Simulation summary

gas-phase reaction [Sc(tBu)3]2 → 2 Sc(tBu)3; a collision-limit estimate on ωB97M(2)//PBE0-D3(BJ) (remark: not checked against measurements; the functionals disagree widely; a species has a lower, rearranged form); upper-bound log10 k(p→∞) at 200 °C, with k in s⁻¹ 6.9; upper-bound log10 k(p→∞) at 300 °C, with k in s⁻¹ 9.5; upper-bound log10 k(p→∞) at 400 °C, with k in s⁻¹ 11.3
M-phase (P21/c) HfO2 (-111) film with 6 layers of metal ions and vacuum on both sides, bare, doped with 1 Ce for Hf per 44 Å² cell, dopants in the second cation layer; LDA on r2SCAN+rVV10 geometries (remark: the same calculation in r2SCAN+rVV10 missed its lab check); segregation energy from the film's middle (negative if favorable) -0.010 eV per Ce
Ru(0001) with 1.0 F per nm² on its terrace, etch step *RuO3 + *F → RuO3F(g) (the Ru is an adatom, and takes F from the terrace), 1.01 nm² cell; RPBE//r2SCAN+rVV10 (remark: not checked against measurements; a structure isn't fully relaxed; other bonds change too; the open-shell product is less sure); desorption energy of the gas-phase product from its most stable adsorbed configuration found 3.26 eV
gas-phase InF3 + Si2H6 ligand-exchange product complex before dissociation into InHF2 and SiH3SiH2F, singlet; r2SCAN-D4//ωB97X-D3(BJ) (remark: not checked against measurements); enthalpy at 298 K with respect to the infinitely separated reactants -159.2 kJ/mol
OCH3-functionalized α-cristobalite SiO2(101) (4.9 groups/nm²), surface Si atom (bonded to 4 O; 2.3 Å below the surface's top heavy atom; one of 4 alike); r2SCAN+rVV10; smallest bond length d(Si–O) 1.61 Å; max. Si-O bond distance 1.62 Å
amorphous InGaZnO4 of low density (5.24 g/cm³), O atom (bonded to 1 Ga and 2 Zn; 3.21 Å from the defect) at an O vacancy (charge 0; the missing O was bonded to 2 Ga and 1 Zn; nearest metals Ga at 1.6 Å, Ga at 1.7 Å, Zn at 2.6 Å, Ga at 3.3 Å and Zn at 3.5 Å); r2SCAN meta-GGA (remark: such values missed their lab check; a learned potential made the glass); electric quadrupole coupling constant C_Q of the O-17 nucleus 4.50 MHz; electric-field-gradient (EFG) asymmetry η 0.09
rocksalt-structured SrO/BaO superlattice with (110) interfaces, 1 and 1 cation planes in turn, stress-free, space group P4mm, pseudocubic axes a ≤ b; r2SCAN+rVV10 (remark: this method missed its lab check; functionals disagree on how polar it is; the cell is polar, so this may be a frozen ferroelectric's response); wavenumber of the soft transverse optical phonon polarised along a 83 cm⁻¹; soft-mode frequency (E ∥ b) 83 cm⁻¹; soft phonon frequency for polarization along c 36 cm⁻¹; soft-mode fraction of the ionic dielectric tensor component ε_ion,aa 0.67; b-axis soft-mode contribution normalized to the b-axis ionic dielectric constant 0.67; soft-mode fraction of the ionic dielectric constant along c 0.99
Rh in Fm-3m, #225, Sb on Rh's site at the intrinsic stacking fault on (111); r2SCAN meta-GGA (remark: not checked against measurements); E_seg at the site nearest the fault plane, negative for binding -0.099 eV
the reaction cyclo[CCCCHCHCH]* → CCHCHCHCC* on Si-terminated tetragonal WSi2(112); optB88-vdW//rev-vdW-DF2 (remark: the same calculation in rev-vdW-DF2 missed its lab check; the barrier may be too low, as DFT didn't follow the whole path); energy barrier for the surface reaction from the adsorbed initial state 2.94 eV
TiSi2 in Cmcm, #63, randomly placed Ti vacancies, 3.0 per 100 lattice sites, or 9% of the Ti sites; DFT (PBEsol); typical d_NN(Ti–Ti) 3.23 Å; typical separation of Ti from its nearest Si neighbour 2.55 Å; typical d_NN(Si–Si) 2.43 Å
isolated slab with 6 metal-atom layers built from bulk antipolar Pbca HfO2 in the (001) orientation, indexed on a 10.0 × 5.2 × 5.0 Å cell, at -1.5% biaxial strain, bare; r2SCAN+rVV10 (remark: this method missed its lab check); expansion (+) or contraction (−) of the 1–2 cation layer spacing relative to bulk (numbering starts at the outermost layer, both faces averaged) -9.6 %; expansion (+) or contraction (−) of the 2–3 cation layer spacing relative to bulk (numbering starts at the outermost layer, both faces averaged) 1.9 %; expansion (+) or contraction (−) of the 3–4 cation layer spacing relative to bulk (numbering starts at the outermost layer, both faces averaged) 0.1 %
Nb2OsB2 in P4/mnc, r2SCAN structure; r2SCAN meta-GGA; Sharvin conductance per unit area through the (001) plane 0.424 ×10¹⁵ S/m²; Sharvin conductance per unit area through the (100) plane 0.414 ×10¹⁵ S/m²; Sharvin conductance per unit area through the (110) plane 0.410 ×10¹⁵ S/m²; Sharvin conductance per unit area through the (101) plane 0.432 ×10¹⁵ S/m²; Sharvin conductance per unit area through the (111) plane 0.427 ×10¹⁵ S/m²